First-principles data

Compound; Symmetry; Method; Calculated energy gap [eV]
Tl2InPu3O12; C2; HSE; 2.11
C₁₁H₉ClCuN₉; No. 11; HSE; 0.37
LaPtAuGa₂; No. 129; r²SCAN; 0.00
RbTlS2; I4/mcm; r2SCAN+rVV10; 1.78